DFT results

At the RPBE level, Al diffusion in bulk hcp Ru (remark: the same calculation in r2SCAN missed its lab check) shows a Q = E_f + E_m (E_f = 0 if no defect must form) of 4.43 eV. At the PBEsol level, Cl diffusion along the Σ17 (530)[001] symmetric tilt grain boundary in bcc Mo (remark: the same calculation in r2SCAN missed its lab check) shows an activation energy Q for diffusion parallel to [001], incl. any defect formation of 1.49 eV, an activation energy Q for diffusion parallel to [3-50], incl. any defect formation of 2.49 eV, a minimum activation energy over directions, referenced to bulk diffusion of -1.67 eV and an activation enthalpy of s·δ·D_gb relative to volume diffusion, lowest-energy direction of -3.37 eV. At the r²SCAN level, Cl GB diffusion in fcc Rh (along the Σ7 (321)[-111] symmetric tilt GB) (remark: this method missed its lab check) shows an activation energy Q for diffusion parallel to [-111], incl. any defect formation of 1.73 eV, an activation energy Q for diffusion parallel to [1-45], incl. any defect formation of 1.87 eV, a minimum activation energy over directions, referenced to bulk diffusion of -1.00 eV and an activation enthalpy of s·δ·D_gb relative to volume diffusion, lowest-energy direction of -2.60 eV. At the r²SCAN level, migration of P along a Σ3 [1-10](111) symmetric tilt grain boundary in fcc-Ir (remark: this method missed its lab check) shows an activation energy Q for diffusion parallel to [1-10], incl. any defect formation of 1.80 eV, an activation energy Q for diffusion parallel to [11-2], incl. any defect formation of 1.80 eV, a minimum activation energy over directions, referenced to bulk diffusion of -0.33 eV and an activation enthalpy of s·δ·D_gb relative to volume diffusion, lowest-energy direction of -0.51 eV.